Calculated properties

With r2SCAN-D4//rev-vdW-DF2, we obtain for solid B3N3H12 (SMILES [BH2-]1[NH2+][BH2-][NH2+][BH2-][NH2+]1) (molecular crystal, space group Pbcm, 4 formula units per primitive cell) (remark: the same calculation in rev-vdW-DF2 missed its lab check on differences between like compounds; melting and decomposition are ignored) a base-10 logarithm of the vapor pressure in Pa at 25 °C of -4.7, a base-10 logarithm of the vapor pressure in Pa at 175 °C of 1.8, a base-10 logarithm of the vapor pressure in Pa at 225 °C of 3.0, a base-10 logarithm of the vapor pressure in Pa at 275 °C of 4.1 and a temperature at which the vapour pressure of the solid reaches 1 Torr of 461 K.
With r2SCAN+rVV10//rev-vdW-DF2, we obtain for solid As4O6 (SMILES O1[As]2O[As]3O[As]1O[As](O2)O3) (molecular crystal, space group Fd-3m, 2 formula units per primitive cell) (remark: the same calculation in rev-vdW-DF2 missed its lab check on differences between like compounds; melting and decomposition are ignored) a base-10 logarithm of the vapor pressure in Pa at 25 °C of -7.6, a base-10 logarithm of the vapor pressure in Pa at 175 °C of -0.1, a base-10 logarithm of the vapor pressure in Pa at 225 °C of 1.4, a base-10 logarithm of the vapor pressure in Pa at 275 °C of 2.6 and a temperature at which the vapour pressure of the solid reaches 1 Torr of 528 K.
Calculations on solid Si8H8O12 (SMILES O1[SiH]2O[SiH]3O[SiH]4O[SiH]1O[SiH]1O[SiH](O2)O[SiH](O3)O[SiH](O4)O1) (molecular crystal, space group R-3, 1 formula unit per primitive cell) with rev-vdW-DF2 (remark: this method missed its lab check on differences between like compounds; melting and decomposition are ignored; this functional's sublimation energies depend on the pseudopotentials) yield a base-10 logarithm of the vapor pressure in Pa at 25 °C of -4.1, a base-10 logarithm of the vapor pressure in Pa at 125 °C of 0.8, a base-10 logarithm of the vapor pressure in Pa at 175 °C of 2.4, a base-10 logarithm of the vapor pressure in Pa at 225 °C of 3.6 and a temperature at which the vapour pressure of the solid reaches 1 Torr of 439 K.
Calculations on solid Zr2(NMe2)8 (molecular crystal, space group C2/c, 2 formula units per primitive cell, hypothetical packing copied from the Hf analogue) with r2SCAN+rVV10//rev-vdW-DF2 (remark: the same calculation in rev-vdW-DF2 missed its lab check on differences between like compounds; melting and decomposition are ignored; a very soft mode may overstate the entropy and pressure) yield a base-10 logarithm of the vapor pressure in Pa at -25 °C of -4.0, a base-10 logarithm of the vapor pressure in Pa at 25 °C of 0.1, a base-10 logarithm of the vapor pressure in Pa at 75 °C of 2.9 and a temperature at which the vapour pressure of the solid reaches 1 Torr of 332 K.